First-principles data

PET-OMat-S+D3(BJ) (machine-learned potential) predicts that orthorhombic Cs4Au2PAs [Amm2] has a shear modulus (Hill average) of 7.63 GPa, a Young's modulus (Hill average) of 20.28 GPa, a Poisson's ratio (Hill average) of 0.329, a longitudinal speed of sound in a polycrystal of 2.216 km/s, a transverse speed of sound in a polycrystal of 1.119 km/s and an elastic Debye temperature of 114.0 K. HLE17 predicts that hexagonal delafossite ScCuO2 (+1.5% [0001] uniaxial strain) has a mean electron effective mass of 0.73 m_e. TASK predicts that monoclinic Ag2ScAlS2Te2 [C2] has a theoretical band gap of 2.1 eV. PBEsol predicts that Au5AgSb [P4/mmm] has a volume of 19 Å³/atom. r2SCAN+rVV10 predicts that triclinic C20H10N2 [P-1] (at 6 GPa) has a mean electron effective mass of 1.83 m_e. PBEsol predicts that tetragonal Ni12AlBi3 [P4/mmm] has a density of states within about 0.4 eV of the Fermi level of 0.745 states/eV per atom, a shear modulus (Hill average) of 66.03 GPa, a Young's modulus (Hill average) of 175.6 GPa, an elastic constant C11 of 252.2 GPa, an elastic constant C12 of 126.1 GPa and an elastic constant C13 of 139.9 GPa. r2SCAN gives rhombohedral Ga4AlInN6 [R3] (biaxially strained by -1% in the (11-20) plane) a theoretical smallest direct gap of 2.217 eV. PBEsol gives Ni3N2 [R-3c] (on the lattice of Cr3N2) a density of states within about 0.2 eV of the Fermi level of 1.140 states/eV per atom.